Computed values

We ran DFT-HSE06 on one added water molecule (whole or as two hydroxyls) in amorphous InGaZnO4 of low density (5.53 g/cm³) (remark: a learned potential made the glass; not checked against measurements, and a related check on crystals missed) and found that its spread (standard deviation) across near-void sites of the two-hydroxyl energy relative to the whole molecule is 0.37 eV.